Simulation summary

elementary step MoF* → Mo* + F* over the silicon-terminated (10-11) facet of hexagonal MoSi2 / harmonic transition-state theory on optB88-vdW//rev-vdW-DF2 (remark: the same calculation in rev-vdW-DF2 missed its lab check on barriers; the saddle has no imaginary mode on a rigid slab; an earlier saddle may be higher) / base-10 logarithm of the forward reaction rate constant in s⁻¹ at 200 °C 1.6 / base-10 logarithm of the forward reaction rate constant in s⁻¹ at 300 °C 3.5 / base-10 logarithm of the forward reaction rate constant in s⁻¹ at 400 °C 4.8 / common logarithm of the rate constant of the back reaction in s⁻¹ per site, at 300 °C and unit coverages 8.2
β-Si3N4(0001) with F and NH coverages of 6.0 and 6.0 nm⁻², respectively, ligand transfer F* + SiCl4 → Cl* + SiFCl3, which hands Cl to a top Si atom (originally bonded to 3 N and 1 F), 1.50 nm² cell / r2SCAN+rVV10 / Bader charge of the reacting F atom at the transition state -0.91 e / Bader charge of the reacting Cl atom at the transition state -0.72 e
a-InGaO (In:Ga = 2:1), O atom (bonded to 3 In at 2.08 to 2.26 Å), defect-free, quenched sample 2 / DFT (r2SCAN) (remark: such values missed their lab check; a learned potential made the glass) / ¹⁷O quadrupole coupling constant (C_Q) 5.23 MHz / ηQ 0.42
reaction Rh(acac)(cod)* → Rh(CH3C(O)CHC(CH2)O)(cod)* + H* on Rh(111) precovered with 10.2 Si per nm², 1.57 nm² cell, acac: acetylacetonate, cod: 1,5-cyclooctadiene / harmonic transition-state theory on r2SCAN+rVV10//rev-vdW-DF2 (remark: the same calculation in rev-vdW-DF2 missed its lab check on clean surfaces' barriers; a bond is so stretched that an adsorbate may be little more than its pieces; an adsorbed state may be short-lived; the barrier may be far too high, as the path may not begin at the reactant's lowest pose; only an estimate, as no saddle converged; the slab's lower magnetic state isn't used; may be too fast, as any rise to the separated fragments isn't counted) / base-10 logarithm of the forward reaction rate constant in s⁻¹ at 200 °C 0.3 / base-10 logarithm of the forward reaction rate constant in s⁻¹ at 300 °C 2.4 / base-10 logarithm of the forward reaction rate constant in s⁻¹ at 400 °C 3.8
amorphous Si2N2O with surface coverages of 1.7 nm⁻² for NH2, 3.4 nm⁻² for OH and 3.4 nm⁻² for NH, reaction OH* + aniline → NHPh* + H2O, 1.18 nm² cell, gas at 10 Pa / transition-state theory on HSE06-D3(BJ)//r2SCAN+rVV10 (remark: r2SCAN+rVV10 missed its lab check on sticking probabilities; its edge-sharing tetrahedra may be unusually reactive; one patch of a glass that a learned potential made; the slab has a lower form; with estimated vibrations) / log10 of the rate constant from the adsorbed state in s⁻¹ at 250 °C -4.0
wurtzite Al0.67Sc0.33N with Gd on 8.33% of the cation sites, stress-free, one quasi-random Al28Sc16Gd4N48 cell, uniform polarization reversal through the layered hexagonal structure / DFT (LDA) (remark: the same calculation in r2SCAN+rVV10 missed its lab check; real films switch at far lower fields) / Ec (intrinsic, max. path slope, forward) 9.8 MV/cm / intrinsic coercive field for backward switching, from the steepest slope of the energy path 10.0 MV/cm
amorphous Ga2O3, Ga atom (bonded to 4 O; to 5 O without the defect; 2.44 Å from the defect) at an O vacancy (charge +2; the missing O was bonded to 3 Ga; nearest metals Ga at 1.8 Å, Ga at 2.2 Å, Ga at 2.4 Å, Ga at 2.4 Å and Ga at 3.2 Å) / DFT (r2SCAN) (remark: not checked against measurements; a learned potential made the glass; includes a lasting rearrangement of the glass; without the cell's charged background, about 0.2 eV higher per unit of positive charge; with the core hole its sign may differ) / initial-state contribution to the Ga 1s binding energy shift from the average over Ga atoms in the defect-free film -0.08 eV / initial-state contribution to the Ga 1s binding energy shift, referenced to the same atom with no defect present 0.12 eV
transition state for the gas-phase abstraction reaction Zn(C2H5)2 + OH → Zn(C2H4)(C2H5) + H2O, doublet path / ωB97X-D3(BJ) / breaking carbon–hydrogen bond distance 1.37 Å / Mayer bond order of the scissile carbon–hydrogen bond 0.57 / length of the developing oxygen–hydrogen bond 1.26 Å / Mayer bond index for the forming O-H bond 0.40